vdW-DF-cx predicts that hexagonal Co3Ge (P6_3/mmc) (remark: doubtful: it includes the strain energy of another functional's geometry) has a formation energy of -0.1 eV per atom.

PBEsol predicts that trigonal Co2FeHf3 (P-3m1) (+2.25% shear strain between [11-20] and [1-100]) has a density of states within about 0.4 eV of the Fermi level of 0.785 states/eV per atom, a spin polarisation near the Fermi level of 9.00 %, a largest spin moment on one atom of 0.828 μB, an energy relative to the unstrained cell of 1.610 meV/atom and a shear stress of 1.508 GPa.

r²SCAN+D3(BJ) predicts that CH7N7O4 (Pc) (remark: doubtful) has an electron effective mass of 6.61 electron masses.

PBEsol predicts that hexagonal Al3ZnNi2Y3 (P-62m) has a formation energy of -0.5 eV per atom.

PBEsol gives NiAu2InBi (P3m1) a volume of 22 Å³ per atom.

PBEsol gives CrGa (Pm-3m) (+1.6% uniaxial strain along [111], other dimensions held) a mean distance to the nearest neighbour of 2.617 Å, a shortest distance from Cr to its first shell of neighbours of 2.617 Å and a longest distance from Cr to its first shell of neighbours of 2.654 Å.

r2SCAN predicts that trigonal VBaNaF6 (P312) (-1% biaxial strain in the (0001) plane) has a volume of 16 Å³ per atom.

HSE06 gives rhombohedral Cd3Hg2S3Se2 (R3m) a density of 6.083 g/cm³, a mean distance to the nearest neighbour of 2.584 Å, a lattice constant a of 4.246 Å, a lattice constant c of 52.06 Å and a mean distance from the Hg site to its 4 nearest neighbours of 2.593 Å.

TM predicts that pyrite-type lead(IV) oxide (Pa-3) (+3% uniaxial strain along [001]) has an energy relative to the unstrained cell of 4.382 meV/atom and a uniaxial stress, positive in tension of 3.768 GPa.

r2SCAN gives tetragonal TlMg5Ag4 (P4/mmm) (+1.5% biaxial strain in the (001) plane) (remark: doubtful) an energy relative to the unstrained cell of 3.184 meV/atom.

LDA (VWN) gives B3Sb2As (P3m1) an electron effective mass of 0.31 electron masses.

r2SCAN gives orthorhombic Sc3Ga2InN6 (Amm2) (+2% biaxial strain in the (001) plane) an electron effective mass of 0.12 electron masses.

LDA predicts that BaSrZnP2 (Cmc21) has a hole mass (harmonic mean over directions) of 0.316 m_e.

r²SCAN+D4 predicts that orthorhombic In5La4Te13 (Pbam) has a volume of 33 Å³ per atom.

PBEsol gives tetragonal Ag3Nb (P4/nmm) (-1.5% uniaxial strain along [001], other dimensions held) a reflectance at 589 nm of 66.83 %, a refractive index at 589 nm of 2.174, an extinction coefficient at 589 nm of 4.018, a refractive index at 193 nm of 0.987 and an extinction coefficient at 193 nm of 1.814.

HISS+SOC predicts that rhombohedral PbCd3S2Te2 (R3m) has a calculated smallest direct gap of 0.990 eV and a hole mass (harmonic mean over directions) of 0.310 m_e.